Calculated properties

glassy 87ZrO2-13Al2O3 (mol%); r2SCAN+rVV10 (remark: a learned potential made the glass; this method failed its lab check; its conductivities tend to be low); vibrational thermal conductivity at 100 K in the Allen–Feldman model: 0.487 W/m-K; vibrational thermal conductivity at 150 K in the Allen–Feldman model: 0.708 W/m-K; vibrational thermal conductivity at 200 K in the Allen–Feldman model: 0.867 W/m-K; vibrational thermal conductivity at 250 K in the Allen–Feldman model: 0.980 W/m-K; vibrational thermal conductivity at 400 K in the Allen–Feldman model: 1.16 W/m-K; vibrational thermal conductivity at 500 K in the Allen–Feldman model: 1.21 W/m-K
glassy Si0.86Zr0.14O0.511N0.992; r2SCAN+rVV10 (remark: a learned potential made the glass; this method failed its lab check; its conductivities tend to be low); vibrational thermal conductivity at 600 K in the Allen–Feldman model: 1.36 W/m-K
amorphous Si89Ca11 oxynitride with 52% N; r2SCAN+rVV10 (remark: a learned potential made the glass; this method failed its lab check; its conductivities tend to be low); vibrational thermal conductivity at 600 K in the Allen–Feldman model: 1.35 W/m-K
amorphous Si60C27N13 at 2.200 g/cm³; r2SCAN+rVV10 (remark: a learned potential made the glass; this method failed its lab check; its conductivities tend to be low); vibrational thermal conductivity at 100 K in the Allen–Feldman model: 0.369 W/m-K; vibrational thermal conductivity at 150 K in the Allen–Feldman model: 0.535 W/m-K; vibrational thermal conductivity at 200 K in the Allen–Feldman model: 0.642 W/m-K; vibrational thermal conductivity at 250 K in the Allen–Feldman model: 0.711 W/m-K; vibrational thermal conductivity at 400 K in the Allen–Feldman model: 0.813 W/m-K; vibrational thermal conductivity at 500 K in the Allen–Feldman model: 0.842 W/m-K
glassy 65ZrO2-19BaO-16TiO2 (mol%); r2SCAN+rVV10 (remark: a learned potential made the glass; this method failed its lab check; its conductivities tend to be low); vibrational thermal conductivity at 600 K in the Allen–Feldman model: 0.953 W/m-K
amorphous Y76Zr17Si7 oxide; r2SCAN+rVV10 (remark: a learned potential made the glass; this method failed its lab check; its conductivities tend to be low); vibrational thermal conductivity at 100 K in the Allen–Feldman model: 0.488 W/m-K; vibrational thermal conductivity at 150 K in the Allen–Feldman model: 0.668 W/m-K; vibrational thermal conductivity at 200 K in the Allen–Feldman model: 0.787 W/m-K; vibrational thermal conductivity at 250 K in the Allen–Feldman model: 0.865 W/m-K; vibrational thermal conductivity at 400 K in the Allen–Feldman model: 0.978 W/m-K; vibrational thermal conductivity at 500 K in the Allen–Feldman model: 1.01 W/m-K
glassy Si77B18C5 (2.479 g/cc); r2SCAN+rVV10 (remark: a learned potential made the glass; this method failed its lab check; its conductivities tend to be low); vibrational thermal conductivity at 100 K in the Allen–Feldman model: 0.435 W/m-K; vibrational thermal conductivity at 150 K in the Allen–Feldman model: 0.583 W/m-K; vibrational thermal conductivity at 200 K in the Allen–Feldman model: 0.669 W/m-K; vibrational thermal conductivity at 250 K in the Allen–Feldman model: 0.721 W/m-K; vibrational thermal conductivity at 400 K in the Allen–Feldman model: 0.790 W/m-K; vibrational thermal conductivity at 500 K in the Allen–Feldman model: 0.809 W/m-K
amorphous Zn46In32Ga22 oxide; r2SCAN+rVV10 (remark: a learned potential made the glass; this method failed its lab check; its conductivities tend to be low); vibrational thermal conductivity at 100 K in the Allen–Feldman model: 0.450 W/m-K; vibrational thermal conductivity at 150 K in the Allen–Feldman model: 0.581 W/m-K; vibrational thermal conductivity at 200 K in the Allen–Feldman model: 0.668 W/m-K; vibrational thermal conductivity at 250 K in the Allen–Feldman model: 0.727 W/m-K; vibrational thermal conductivity at 400 K in the Allen–Feldman model: 0.816 W/m-K; vibrational thermal conductivity at 500 K in the Allen–Feldman model: 0.842 W/m-K
glassy 87SiO2-13CaO (mol%); r2SCAN+rVV10 (remark: a learned potential made the glass; this method failed its lab check; its conductivities tend to be low); vibrational thermal conductivity at 100 K in the Allen–Feldman model: 0.460 W/m-K; vibrational thermal conductivity at 150 K in the Allen–Feldman model: 0.630 W/m-K; vibrational thermal conductivity at 200 K in the Allen–Feldman model: 0.747 W/m-K; vibrational thermal conductivity at 250 K in the Allen–Feldman model: 0.831 W/m-K; vibrational thermal conductivity at 400 K in the Allen–Feldman model: 0.981 W/m-K; vibrational thermal conductivity at 500 K in the Allen–Feldman model: 1.04 W/m-K
glassy Si40C60 (2.815 g/cc); r2SCAN+rVV10 (remark: a learned potential made the glass; this method failed its lab check; its conductivities tend to be low); vibrational thermal conductivity at 600 K in the Allen–Feldman model: 1.61 W/m-K
glassy 69SnO2-16WO3-15ZnO (mol%); r2SCAN+rVV10 (remark: a learned potential made the glass; this method failed its lab check; its conductivities tend to be low); vibrational thermal conductivity at 600 K in the Allen–Feldman model: 0.787 W/m-K
glassy Si0.68Ca0.32O1.16N0.347; r2SCAN+rVV10 (remark: a learned potential made the glass; this method failed its lab check; its conductivities tend to be low); vibrational thermal conductivity at 100 K in the Allen–Feldman model: 0.447 W/m-K; vibrational thermal conductivity at 150 K in the Allen–Feldman model: 0.623 W/m-K; vibrational thermal conductivity at 200 K in the Allen–Feldman model: 0.743 W/m-K; vibrational thermal conductivity at 250 K in the Allen–Feldman model: 0.828 W/m-K; vibrational thermal conductivity at 400 K in the Allen–Feldman model: 0.974 W/m-K; vibrational thermal conductivity at 500 K in the Allen–Feldman model: 1.03 W/m-K
glassy 54SiO2-24.1Al2O3-21.9La2O3 (mol%); r2SCAN+rVV10 (remark: a learned potential made the glass; this method failed its lab check; its conductivities tend to be low); vibrational thermal conductivity at 100 K in the Allen–Feldman model: 0.368 W/m-K; vibrational thermal conductivity at 150 K in the Allen–Feldman model: 0.504 W/m-K; vibrational thermal conductivity at 200 K in the Allen–Feldman model: 0.600 W/m-K; vibrational thermal conductivity at 250 K in the Allen–Feldman model: 0.669 W/m-K; vibrational thermal conductivity at 400 K in the Allen–Feldman model: 0.786 W/m-K; vibrational thermal conductivity at 500 K in the Allen–Feldman model: 0.826 W/m-K
glassy Ge49Te33Se18; r2SCAN+rVV10 (remark: a learned potential made the glass; this method failed its lab check; its conductivities tend to be low); vibrational thermal conductivity at 600 K in the Allen–Feldman model: 0.183 W/m-K
glassy 86SiO2-14TiO2 (mol%); r2SCAN+rVV10 (remark: a learned potential made the glass; the cells have voids; this method failed its lab check; its conductivities tend to be low); vibrational thermal conductivity at 100 K in the Allen–Feldman model: 0.469 W/m-K; vibrational thermal conductivity at 150 K in the Allen–Feldman model: 0.640 W/m-K; vibrational thermal conductivity at 200 K in the Allen–Feldman model: 0.757 W/m-K; vibrational thermal conductivity at 250 K in the Allen–Feldman model: 0.842 W/m-K; vibrational thermal conductivity at 400 K in the Allen–Feldman model: 0.995 W/m-K; vibrational thermal conductivity at 500 K in the Allen–Feldman model: 1.05 W/m-K
glassy 55In2O3-24.8WO3-20.2ZnO (mol%); r2SCAN+rVV10 (remark: a learned potential made the glass; this method failed its lab check; its conductivities tend to be low); vibrational thermal conductivity at 600 K in the Allen–Feldman model: 0.806 W/m-K